{"formula": "ML MoS2:F (F in place of S, 1.4 per nm²)", "case": "recoil ejection of Mo from the surface, kick along the outward normal to Mo, 5 Mo-S and 1 Mo-F bonds to the surface, 1.58 Å below the highest atom, 1.40 nm² cell at 0 K, one trajectory at 17.59 eV recoil", "xc": "r2SCAN molecular dynamics", "rise of the Mo (at 9.12 fs) [Å]": 0.52, "rise of the Mo (at 20.53 fs) [Å]": 1.05, "rise of the Mo (at 34.86 fs) [Å]": 1.58, "rise of the Mo (at 47.66 fs) [Å]": 2.03, "rise of the Mo (at 63.47 fs) [Å]": 2.57, "rise of the Mo (at 77.3 fs) [Å]": 3.01}